Computed values

MgO (Fm-3m), Na-Na pair (Na_Mg–Na_Mg), charge 0, spin 1, about D2h symmetry, nucleus: Mg with 6 O at 2.07 to 2.19 Å, 2.19 Å from the atom with the most spin, mean of 4 alike by HSE06 hybrid DFT (remark: HSE06, which gave the structure, may spread the hole too far) -> e²qQ/h for ²⁵Mg 4.02 MHz, quadrupolar asymmetry parameter η_Q 0.18, net spin within the atom's Voronoi cell -0.005 electrons, integrated s spin density inside the atomic PAW sphere -0.001 electrons, p-orbital spin population in the atom's PAW sphere -0.001 electrons